DFT results

Cr₅B₂Ge (space group I4/mcm, No. 140), neutral Cᵢ defect, 32-atom supercell by HSEsol => mean density of states in a window of roughly ±0.4 eV centred on EF 0.570 states/eV per atom
Zr₃PtN (space group Cmcm, No. 63) by HSE => mean density of states in a window of roughly ±0.4 eV centred on EF 0.420 states/eV per atom
USn₃ (space group P4/mmm, No. 123) by GGA-PBEsol => mean density of states in a window of roughly ±0.4 eV centred on EF 1.623 states/eV per atom, maximum local spin moment 1.839 μB
Ta2PdAl3 (space group P63/mmc), neutral Al vacancy, 36-atom cell by HSEsol => mean density of states in a window of roughly ±0.4 eV centred on EF 0.377 states/eV per atom
W₂B (tungsten hemiboride) (space group I4/mcm, No. 140), Ga_W defect, site fraction 1/16 by r²SCAN => mean density of states in a window of roughly ±0.4 eV centred on EF 0.456 states/eV per atom
HfSc₂Pt₂Ag₃ (space group Amm2, No. 38) by HSE => mean density of states in a window of roughly ±0.4 eV centred on EF 0.440 states/eV per atom, GH 49.13 GPa, Hill-averaged Young's modulus 128.1 GPa, frequency of the highest optical mode at Γ in the computed cell 240.4 cm^-1, formation energy referenced to the P6̄2m phases of Sc₃Pt₂Ag₃ and Hf₃Pt₂Ag₃ -5.174 meV/atom, Poisson's ratio from the Hill-averaged bulk and shear moduli 0.303
Zr2MoCu (space group Fm-3m), neutral Zr vacancy, 32-atom cell by HSEsol => mean density of states in a window of roughly ±0.4 eV centred on EF 0.565 states/eV per atom
U₂Pt₂Sn (space group P4/mbm, No. 127) by rVV10 => mean density of states in a window of roughly ±0.4 eV centred on EF 2.002 states/eV per atom, degree of spin polarisation around EF 66.68 %, maximum local spin moment 1.936 μB
Ti₂Mo₂C₃ (space group R3̄m, No. 166), B_C defect (next to 6 Ti), site fraction 1/12 by mBEEF => mean density of states in a window of roughly ±0.4 eV centred on EF 0.316 states/eV per atom
Ba₃YFe₂O₉ (space group P3̄m1, No. 164) by HSE => mean density of states in a window of roughly ±0.4 eV centred on EF 0.116 states/eV per atom, degree of spin polarisation around EF 98.67 %, maximum local spin moment 3.346 μB
Sr2TaNbO6 (space group Fm-3m) by HSEsol => mean density of states in a window of roughly ±0.4 eV centred on EF 0.219 states/eV per atom
Hf₆PdAs₂ (space group P31m, No. 157) by r²SCAN+SOC => mean density of states in a window of roughly ±0.4 eV centred on EF 0.560 states/eV per atom
ordered Nb₄B₂SnSe₀.₅S₀.₅ (space group Imm2, No. 44) by GGA-PBEsol (remark: doubtful: the average over energy may be far from the value at the Fermi level itself, and can even change the other way) => mean density of states in a window of roughly ±0.4 eV centred on EF 0.404 states/eV per atom
B2 iron monosilicide, In_Fe defect, site fraction 1/16 by DFT-LDA => mean density of states in a window of roughly ±0.4 eV centred on EF 0.675 states/eV per atom
Mg2NbIn (space group P4/mmm), neutral Mg-on-In antisite, 32-atom cell by r²SCAN => mean density of states in a window of roughly ±0.4 eV centred on EF 0.382 states/eV per atom
RhCo₃ (space group P6₃/mmc, No. 194) by r²SCAN+rVV10 => mean density of states in a window of roughly ±0.4 eV centred on EF 0.805 states/eV per atom, degree of spin polarisation around EF -62.56 %, maximum local spin moment 1.991 μB